Computed values

- ZnGeF6 [R-3]: DFT (r2SCAN) magnetization M 0.00 μB per atom
- NpPd8 [I4/mmm]: DFT (r2SCAN) (remark: the magnetic order is undecided) magnetization M 0.00 μB per atom
- HoN [Fm-3m]: DFT (r2SCAN) (remark: 4f moments left out) magnetization M 0.00 μB per atom [observed: saturation moment per atom = 4.6 μB (0 K)]
- N3Sr2V [C2/c]: DFT (r2SCAN) magnetization M 0.00 μB per atom